Simulation summary

Compound & Symmetry & System & Functional & Result \\
\hline
Sr$_2$AgBi(110) slab & Fm$\bar{3}$m, no. 225 & 11.2 Å thick layer & HSE12s & E$_{vac}$ − E$_{CBM}$ 2.82 eV \\
Hf$_2$TlC MAX phase & - & Ag$_{Tl}$, site fraction 1/8 & PET-MAD-S 1.6 (machine-learned potential) & substitution energy 0.70 eV \\
Ti$_2$PtCuAl$_2$(11$\bar{2}$0) slab & P$\bar{6}$m2, no. 187 & 8.7 Å thick layer & r2SCAN+SOC & near-Fermi-level density of states (DOS, window half-width ≈ 0.2 eV) 0.906 states/eV per atom \\
LaYAgZn & F$\bar{4}$3m, no. 216 & - & GGA-PBEsol & near-Fermi-level density of states (DOS, window half-width ≈ 0.2 eV) 1.108 states/eV per atom; Fermi velocity averaged over the Fermi surface 2.944 10⁵ m/s; isotropic shear modulus μ (Hill approximation) 23.30 GPa; VRH-averaged elastic modulus E 62.13 GPa; C11 81.18 GPa; C12 52.71 GPa \\